* Li2ZnF4 (space group Fd-3m, no. 227): PBEsol density 3.61 g/cm³, energy above competing phases 14 meV/atom
* RbTlBi2Se4 (space group R-3m, no. 166): r2SCAN+rVV10 density 6.94 g/cm³, energy above competing phases 0 meV/atom, cohesive energy 3.08 eV/atom
* SrAl2ThO6 (space group P4/mmm, no. 123): r2SCAN density 7.26 g/cm³, energy above competing phases 32 meV/atom, cohesive energy 6.75 eV/atom
* Ac2AlP3 (space group Pnma, no. 62): r2SCAN density 6.19 g/cm³, cohesive energy 4.89 eV/atom
* CsTaW3O12 (space group P213, no. 198): PBEsol density 6.36 g/cm³, energy above competing phases -7 meV/atom
* CsNi3Ge2Si2 (space group R-3m, no. 166): r2SCAN+rVV10 density 5.69 g/cm³, energy above competing phases 138 meV/atom, cohesive energy 4.43 eV/atom, states at Fermi level 0.33 per eV per atom
* Rh3Nb4O14 (space group P42/mnm, no. 136): r2SCAN density 6.33 g/cm³, energy above competing phases 43 meV/atom, cohesive energy 6.08 eV/atom, states at Fermi level 0.07 per eV per atom
* Ba4W3O12 (space group R-3m): r2SCAN density 8.08 g/cm³, energy above competing phases 39 meV/atom, cohesive energy 6.31 eV/atom, states at Fermi level 0.25 per eV per atom
* Ag8C31N24S (space group P1, no. 1): r2SCAN+D4 density 2.74 g/cm³, energy above competing phases 536 meV/atom
* ThCr2Si2-type YIr2Si2: r2SCAN density 10.73 g/cm³, energy above competing phases -95 meV/atom, cohesive energy 6.72 eV/atom, states at Fermi level 0.35 per eV per atom
* Ti8Ru13Ge7 (space group Cm): r2SCAN density 9.41 g/cm³, energy above competing phases 45 meV/atom, cohesive energy 5.95 eV/atom, states at Fermi level 0.19 per eV per atom
* V4CoNi3Cu4 (space group P2/m, no. 10): r2SCAN density 8.29 g/cm³, cohesive energy 4.49 eV/atom, states at Fermi level 0.678 per eV per atom
* Cu2MgSnTe4 (space group I-4): r2SCAN density 5.41 g/cm³, energy above competing phases 26 meV/atom, cohesive energy 3.11 eV/atom
* Pt8Al (space group I4/mmm): r2SCAN density 19.49 g/cm³, energy above competing phases -13 meV/atom, cohesive energy 5.79 eV/atom, states at Fermi level 0.96 per eV per atom
* PdAuRe2N4 (space group Pmm2, no. 25): r2SCAN density 13.32 g/cm³, energy above competing phases -4 meV/atom, cohesive energy 5.33 eV/atom, states at Fermi level 0.18 per eV per atom
* Hf4SeS (space group P4mm, no. 99): r2SCAN density 11.42 g/cm³, energy above competing phases 123 meV/atom, cohesive energy 6.08 eV/atom, states at Fermi level 0.50 per eV per atom
* CsPd6S2 (space group P-3, no. 147): r2SCAN density 7.02 g/cm³, energy above competing phases 109 meV/atom, cohesive energy 3.81 eV/atom, states at Fermi level 0.89 per eV per atom
* LiZnGaAs2 (space group I212121, no. 24): r2SCAN+rVV10 density 5.05 g/cm³, cohesive energy 2.98 eV/atom
* Mo3O8 (space group C2/m, no. 12): r2SCAN+U density 4.00 g/cm³, energy above competing phases 30 meV/atom
* TlSrPb2SnV3O12 (space group P-1): r2SCAN density 5.79 g/cm³, energy above competing phases 17 meV/atom, cohesive energy 5.29 eV/atom
* Mg3In4Ga (space group I4/mmm, no. 139): r2SCAN density 5.54 g/cm³, energy above competing phases 51 meV/atom, cohesive energy 2.27 eV/atom, states at Fermi level 0.40 per eV per atom
* Zr10ON10 (space group P3m1): r2SCAN density 6.95 g/cm³, energy above competing phases 54 meV/atom, cohesive energy 7.13 eV/atom, states at Fermi level 0.08 per eV per atom
* MnFe3Al4 (space group P4/mmm): r2SCAN density 5.26 g/cm³, energy above competing phases 6 meV/atom, cohesive energy 4.21 eV/atom, states at Fermi level 0.40 per eV per atom
* Bi2(SO4)3 (space group C2/c, no. 15): r2SCAN density 4.83 g/cm³, energy above competing phases -38 meV/atom, cohesive energy 4.26 eV/atom; vs experiment: Bi2(SO4)3 (phase not stated): density 5.1 g/cm³ (293 K)